First-principles data

hexagonal boron nitride, As incorporated on the B sublattice (As_B) / HSE06 hybrid DFT / highest stable defect charge state: 2 e / lowest stable charge state q: -2 e
rutile TiO2 [P42/mnm], interstitial Ta / r2SCAN with HSE06 band edges (remark: a lower state may be missing; the guest may have taken a host atom's site; a further charge may be stable) / highest stable defect charge state: 5 e
1T-hafnium disulfide [P-3m1], N incorporated on the S sublattice (N_S) / DD-RSH-CAM (remark: a lower state may be missing; a charge may not be stable; a further charge may be stable; this method missed its lab check) / highest stable defect charge state: 1 e / lowest stable charge state q: -1 e
ferroelectric lithium niobate, Ga incorporated on the Li sublattice (Ga_Li) / HSE06 hybrid DFT (remark: a further charge may be stable) / highest stable defect charge state: 2 e / lowest stable charge state q: 0.00 e
anosovite-type tantalum(V) nitride, Al incorporated on the Ta sublattice (Al_Ta), on the 8f site with 6 N neighbours at a mean 2.09 Å / r2SCAN with HSE06 band edges / highest stable defect charge state: 2 e / lowest stable charge state q: -2 e
2H-tungsten disulfide, Al incorporated on the W sublattice (Al_W) / DD-RSH-CAM (remark: a lower state may be missing; this method missed its lab check) / highest stable defect charge state: 0.00 e
zinc blende aluminum phosphide [F-43m], H incorporated on the P sublattice (H_P) / DD-RSH-CAM (remark: a further charge may be stable) / highest stable defect charge state: 2 e / lowest stable charge state q: -1 e
2H-MoS2 [P63/mmc], Ta on Mo's site / r2SCAN+rVV10 with HSE06 band edges (remark: a further charge may be stable; this method missed its lab check) / highest stable defect charge state: 0.00 e / lowest stable charge state q: -1 e
3C-silicon carbide, Be incorporated on the C sublattice (Be_C) / r2SCAN with HSE06 band edges (remark: a further charge may be stable) / highest stable defect charge state: 4 e / lowest stable charge state q: -1 e
Al7BN8 [Cm], Zn on Al's site, an ordered alloy, on the 4b site with 4 N neighbours at a mean 1.90 Å / HSE06 hybrid DFT (remark: a charge may not be stable; a further charge may be stable; not checked against measurements) / highest stable defect charge state: 3 e
cubic indium(III) oxide, H incorporated on the O sublattice (H_O) / DD-RSH-CAM (remark: a further charge may be stable; this method missed its lab check) / highest stable defect charge state: 1 e / lowest stable charge state q: 0.00 e
triclinic HZO (HfZrO₄) [P-1], interstitial F (Fᵢ), an ordered alloy / r2SCAN with HSE06 band edges (remark: a lower state may be missing; the guest may have taken a host atom's site) / highest stable defect charge state: 1 e
alpha-aluminium fluoride, Mo incorporated on the Al sublattice (Mo_Al) / HSE06 hybrid DFT (remark: the carriers may be the host's own; a charge may not be stable) / highest stable defect charge state: 3 e
β-Si3N4 [P63/m], Cr on Si's site / DD-RSH-CAM (remark: this method missed its lab check) / highest stable defect charge state: 1 e / lowest stable charge state q: -2 e
alpha-GeTe [R3m], interstitial N / r2SCAN+rVV10 with HSE06 band edges (remark: a lower state may be missing; a further charge may be stable; this method missed its lab check) / highest stable defect charge state: 0.00 e
cristobalite-like germanium diselenide [I-42d], Ti incorporated on the Ge sublattice (Ti_Ge) / HSE06 hybrid DFT (remark: a further charge may be stable; this method missed its lab check) / highest stable defect charge state: 0.00 e